Calculated properties

At the HSE level, MgLi2SiS4 (space group I-42m) shows a theoretical direct gap Eg,dir of 4.567 eV and a harmonic average of the effective mass of holes over crystal directions of 1.361 mₑ.
At the revPBE0 level, GeGaSbSe (space group P3m1, trigonal) shows a theoretical direct gap Eg,dir of 1.312 eV.
At the r²SCAN level, HfTi2SiO8 (space group Immm) shows a theoretical direct gap Eg,dir of 2.308 eV.
At the TASK level, Ag2BiAsSe4 (space group Imma, orthorhombic) shows a theoretical direct gap Eg,dir of 1.204 eV.
According to HSE, SrHfF6 (space group R-3, rhombohedral) has a theoretical direct gap Eg,dir of 9.341 eV.
According to HSE, CaTiP2O8 (space group C2/m, monoclinic) has a theoretical direct gap Eg,dir of 4.066 eV.
At the MS-PBEl level, Pb5SnS5Se (space group Pm) shows a theoretical direct gap Eg,dir of 0.262 eV.
At the DD-RSH-CAM level, ordered Mg0.25Hg0.5Zn0.25Te (space group P-4m2, tetragonal) (uniaxial strain ∥ [001]: -0.5%) shows a theoretical direct gap Eg,dir of 1.323 eV.